Computed values

With r²SCAN, we obtain for La2PdAu3In4 (space group P-4m2) a volume-normalised absorption cross-section of a small spherical particle in water over 400–700 nm of 22 μm²/μm³ and a volume-normalised absorption cross-section of a small spherical particle in water over 700–1350 nm of 6.2 μm²/μm³.
With r²SCAN, we obtain for Hf5Zr (space group P-62m) a volume-normalised absorption cross-section of a small spherical particle in water over 400–700 nm of 11 μm²/μm³ and a volume-normalised absorption cross-section of a small spherical particle in water over 700–1350 nm of 4.3 μm²/μm³.
Calculations on Zr4IrPd3 (space group Pm) with r²SCAN yield a volume-normalised absorption cross-section of a small spherical particle in water over 400–700 nm of 14 μm²/μm³ and a volume-normalised absorption cross-section of a small spherical particle in water over 700–1350 nm of 5.4 μm²/μm³.
Calculations on MgIr3B (space group R-3m) with r²SCAN yield a volume-normalised absorption cross-section of a small spherical particle in water over 400–700 nm of 14 μm²/μm³ and a volume-normalised absorption cross-section of a small spherical particle in water over 700–1350 nm of 3.8 μm²/μm³.
Calculations on CaPd4Si12 (space group Im-3) with r²SCAN yield a volume-normalised absorption cross-section of a small spherical particle in water over 400–700 nm of 13 μm²/μm³ and a volume-normalised absorption cross-section of a small spherical particle in water over 700–1350 nm of 5.0 μm²/μm³.
With r²SCAN, we obtain for ScAu2Zn4 (space group P42/mnm) a volume-normalised absorption cross-section of a small spherical particle in water over 400–700 nm of 14 μm²/μm³ and a volume-normalised absorption cross-section of a small spherical particle in water over 700–1350 nm of 4.5 μm²/μm³.
With r²SCAN, we obtain for TaPt9Al2 (space group P4/mmm) a volume-normalised absorption cross-section of a small spherical particle in water over 400–700 nm of 8.3 μm²/μm³ and a volume-normalised absorption cross-section of a small spherical particle in water over 700–1350 nm of 2.7 μm²/μm³.
With r²SCAN, we obtain for Ag2Al13 (space group P-1) a volume-normalised absorption cross-section of a small spherical particle in water over 400–700 nm of 4.4 μm²/μm³ and a volume-normalised absorption cross-section of a small spherical particle in water over 700–1350 nm of 1.2 μm²/μm³.
Calculations on AuSbTeO6 (space group P-31c) with r²SCAN yield a volume-normalised absorption cross-section of a small spherical particle in water over 400–700 nm of 6.2 μm²/μm³ and a volume-normalised absorption cross-section of a small spherical particle in water over 700–1350 nm of 5.1 μm²/μm³.
With r²SCAN, we obtain for Zr8Co2Pt (space group C2/m) a volume-normalised absorption cross-section of a small spherical particle in water over 400–700 nm of 12 μm²/μm³ and a volume-normalised absorption cross-section of a small spherical particle in water over 700–1350 nm of 4.0 μm²/μm³.
With r²SCAN, we obtain for Mg3Ag3Ga8 (space group Immm) a volume-normalised absorption cross-section of a small spherical particle in water over 400–700 nm of 8.2 μm²/μm³ and a volume-normalised absorption cross-section of a small spherical particle in water over 700–1350 nm of 2.8 μm²/μm³.
With r²SCAN, we obtain for Ti2NiC (space group Cmcm) a volume-normalised absorption cross-section of a small spherical particle in water over 400–700 nm of 12 μm²/μm³ and a volume-normalised absorption cross-section of a small spherical particle in water over 700–1350 nm of 5.2 μm²/μm³.
Calculations on Pt5AuZn6 (space group Cmmm) with r²SCAN yield a volume-normalised absorption cross-section of a small spherical particle in water over 400–700 nm of 21 μm²/μm³ and a volume-normalised absorption cross-section of a small spherical particle in water over 700–1350 nm of 5.4 μm²/μm³.
Calculations on Rh5PdAl6 (space group Immm) with r²SCAN yield a volume-normalised absorption cross-section of a small spherical particle in water over 400–700 nm of 22 μm²/μm³ and a volume-normalised absorption cross-section of a small spherical particle in water over 700–1350 nm of 7.8 μm²/μm³.
With r²SCAN, we obtain for Ca4Ag3In (space group Pmm2) a volume-normalised absorption cross-section of a small spherical particle in water over 400–700 nm of 42 μm²/μm³ and a volume-normalised absorption cross-section of a small spherical particle in water over 700–1350 nm of 5.3 μm²/μm³.
With r²SCAN, we obtain for Cr5B3 (space group I4/mcm) a volume-normalised absorption cross-section of a small spherical particle in water over 400–700 nm of 12 μm²/μm³ and a volume-normalised absorption cross-section of a small spherical particle in water over 700–1350 nm of 5.3 μm²/μm³.